With HSE06-D3//r2SCAN+rVV10, we obtain for atomic F adsorbed on Si(100)-(2×1), with one F on each dimer atom (surface concentration 0.85E14 cm-2) (remark: not checked against measurements; a bond of the surface opens) an energy of adsorption, negative when adsorption is favorable of -3.81 eV and an adsorption energy relative to ½ F2 of -3.04 eV.
With ωB97M-V//r2SCAN+rVV10, we obtain for hexafluorobutadiene adsorbed on bare monoclinic ZrO2(-111) (non-dissociative adsorption, θ = 0.75 nm⁻²) (remark: not checked against measurements; at best metastable, as a reacted form is lower in r2SCAN+rVV10) an energy of adsorption, negative when adsorption is favorable of -2.04 eV.
With HSE06-D3//r2SCAN+rVV10, we obtain for imidazole adsorbed on amorphous SiO2 with 4.1 OH per nm² (coverage 0.69 per nm², intact) (remark: the same calculation in r2SCAN+rVV10 missed its lab check; one small patch, and a learned potential made the glass; the surface is metastable, as it has a lower form) an energy of adsorption, negative when adsorption is favorable of -1.36 eV.
Calculations on SiCl4 on beta-Si3N4 (0001) having 6.0 NH2/nm² plus 6.0 NH/nm² (non-dissociative adsorption, θ = 0.67 nm⁻²) with RPA+rSE@PBEsol//r2SCAN+rVV10 (remark: not checked against measurements) yield an energy of adsorption, negative when adsorption is favorable of -0.37 eV.
With HSE06-D3//r2SCAN+rVV10, we obtain for CoCp(CO)2 adsorbed on bare anatase TiO2(101) (non-dissociative adsorption, θ = 0.86 nm⁻²) (remark: not checked against measurements) an energy of adsorption, negative when adsorption is favorable of -1.06 eV.
Calculations on Zr(NEtMe)4 adsorbed on fluorinated α-Al2O3(0001), with 15.3 bridging F per nm² (non-dissociative adsorption, θ = 0.73 nm⁻²) with ωB97M-V//r2SCAN+rVV10 (remark: not checked against measurements) yield an energy of adsorption, negative when adsorption is favorable of -0.78 eV.
With ωB97M-V//r2SCAN+rVV10, we obtain for InMe3 adsorbed on fluorinated monoclinic HfO2(-111), with 18.3 F per nm² (coverage 0.76 per nm², intact) (remark: not checked against measurements; partly dissociated, with a bond stretched by over 18%; the surface is metastable, as it has a lower form; at best metastable, as a reacted form is lower in r2SCAN+rVV10; a bond of the surface opens) an energy of adsorption, negative when adsorption is favorable of -0.99 eV.
With HSE06-D3//r2SCAN+rVV10, we obtain for OH on an unsupported h-BN monolayer (non-dissociative adsorption, θ = 0.74 nm⁻²) (remark: not checked against measurements) an energy of adsorption, negative when adsorption is favorable of -0.26 eV.
With optB88-vdW//rev-vdW-DF2, we obtain for cyclo[CH(SiI3)CHCHCHCH] adsorbed on Si-terminated MnP-type RhSi(011) (axes b < a < c) (remark: the same calculation in rev-vdW-DF2 missed its lab check) an E_ad (negative = bound) of -1.96 eV and a ΔE_form (ref. HI(g), SiH4(g), CH4(g), H2(g)) of 1.75 eV.
Calculations on AsH3 on p(2×2)-O/Ir(111), 0.25 ML O in fcc hollows (non-dissociative adsorption, θ = 0.98 nm⁻²) with vdW-DF2 (remark: not checked against measurements) yield an energy of adsorption, negative when adsorption is favorable of -0.99 eV.
Calculations on SiH3(NMe2) adsorbed on θ-TaN(0001), with a full layer of NH in the places of the next N (non-dissociative adsorption, θ = 1.12 nm⁻²) with r2SCAN+rVV10 (remark: not checked against measurements; an idealized termination) yield an energy of adsorption, negative when adsorption is favorable of -0.49 eV.
Calculations on SiH2 on clean RuAl(110) (non-dissociative adsorption, θ = 1.00 nm⁻²) with r2SCAN+rVV10 (remark: this method missed its lab check; at best metastable, as a reacted form is lower in r2SCAN+rVV10) yield an energy of adsorption, negative when adsorption is favorable of -4.34 eV.
With rev-vdW-DF2, we obtain for BuSH adsorbed on bare RuO2(110) (non-dissociative adsorption, θ = 0.85 nm⁻²) (remark: the same calculation in r2SCAN+rVV10 missed its lab check; at best metastable, as a reacted form is lower in r2SCAN+rVV10) an energy of adsorption, negative when adsorption is favorable of -2.13 eV.
With r2SCAN+rVV10, we obtain for OH adsorbed on bare Cu(100) (coverage 0.99 per nm², intact) (remark: this method missed its lab check) an energy of adsorption, negative when adsorption is favorable of -3.44 eV.
Calculations on SiH3F adsorbed on Ru/Si-terminated CsCl-type RuSi(110) with RPBE//rev-vdW-DF2 (remark: the same calculation in rev-vdW-DF2 missed its lab check; some starts fell apart, so it may be short-lived) yield an E_ad (negative = bound) of -1.03 eV and a formation energy taking HF(g), SiH4(g) and H2(g) as reference states of -2.01 eV.
With optB88-vdW//rev-vdW-DF2, we obtain for Al(CH3)2Cl adsorbed on Al/Co-terminated CoAl(110) precovered with 1.9 (EtCp) per nm² (simulation cell of 1.6 nm² in the surface plane) (remark: the same calculation in rev-vdW-DF2 missed its lab check on clean surfaces; the program warned about an electronic state; it may split as it lands) an E_ad (negative = bound) of -1.63 eV.
Calculations on thiophene adsorbed on Si0.5Ge0.5(100)-(2×1), with one H on each dimer atom (non-dissociative adsorption, θ = 0.82 nm⁻²) with ωB97M-V//r2SCAN+rVV10 (remark: not checked against measurements; one random arrangement of the alloy) yield an energy of adsorption, negative when adsorption is favorable of -0.40 eV.
With RPBE//rev-vdW-DF2, we obtain for adsorbed CoCl2 on Si-terminated CoSi2(111) (remark: the same calculation in rev-vdW-DF2 missed its lab check) an E_ad (negative = bound) of -2.37 eV and a reaction energy of formation from solid cobalt, gaseous HCl and gaseous H2 of -1.44 eV.
Calculations on NH3 adsorbed on the Ru(10-15) surface with rev-vdW-DF2 (remark: this method missed its lab check) yield an E_ad (negative = bound) of -1.35 eV.
With r2SCAN+rVV10//rev-vdW-DF2, we obtain for MoO2Cl adsorbed on the Mo(110) surface precovered with 8.0 × 10^14 O atoms/cm² (simulation cell of 1.12 nm² in the surface plane) (remark: the same calculation in rev-vdW-DF2 missed its lab check on clean surfaces; the layer rearranges into a higher form than its reference, and a lower one may exist) an E_ad (negative = bound) of -4.53 eV.
Calculations on Al/Ni-terminated NiAl(110) with adsorbed CO with rev-vdW-DF2 (remark: this method missed its lab check) yield an E_ad (negative = bound) of -1.29 eV and a formation energy taking CH4(g), H2O(g) and H2(g) as reference states of 1.47 eV.
Calculations on SiClI3(ads) on Si-terminated MoSi2(112), tetragonal phase with optB88-vdW//rev-vdW-DF2 (remark: the same calculation in rev-vdW-DF2 missed its lab check; an adsorbate has partly split) yield an E_ad (negative = bound) of -2.08 eV and a ΔE_form (ref. HCl(g), SiH4(g), HI(g), H2(g)) of -4.91 eV.
With RPBE-D3//r2SCAN+rVV10, we obtain for SiHMe3 adsorbed on bare bixbyite In2O3(111) (coverage 0.56 per nm², intact) (remark: not checked against measurements; at best metastable, as a reacted form is lower in r2SCAN+rVV10) an energy of adsorption, negative when adsorption is favorable of -0.70 eV.
With r2SCAN+rVV10, we obtain for WF6 on OH-terminated 4H-SiC(0001), all top-layer Si dangling bonds capped by OH (non-dissociative adsorption, θ = 1.02 nm⁻²) (remark: not checked against measurements; an idealized termination) an energy of adsorption, negative when adsorption is favorable of -0.31 eV.